{"compound": "As-doped 4H-SiC (P6₃mc, 0.781% of Si sites substituted, 3.8×10²⁰ cm⁻³)", "system": "periodic array of neutral dopants, site beside 4 C (quasi-cubic), at the undoped r2SCAN lattice, site symmetry 3m", "method": "r²SCAN", "remark": "not checked against measurements; another form is close in energy, and other methods may prefer it", "lattice strain parallel to c on releasing the cell constraint [%]": 0.037, "in-plane lattice strain (⊥ c) on relaxing the cell [%]": 0.034, "ratio of linear lattice strain to dopant concentration, ε/N [Å^3]": 0.92, "computed energy gap change attributable purely to doping-induced lattice strain [eV]": 0.000}
{"compound": "4H-SiC (P63mc) with As on 2.08% of the Si sites (1.0×10²¹ cm⁻³)", "system": "periodic array of neutral dopants, site beside 4 C (quasi-cubic), at the undoped r2SCAN lattice, site symmetry 3m", "method": "r²SCAN", "remark": "not checked against measurements; another form is close in energy, and other methods may prefer it", "lattice strain parallel to c on releasing the cell constraint [%]": 0.106, "in-plane lattice strain (⊥ c) on relaxing the cell [%]": 0.092, "ratio of linear lattice strain to dopant concentration, ε/N [Å^3]": 0.96, "computed energy gap change attributable purely to doping-induced lattice strain [eV]": -0.001}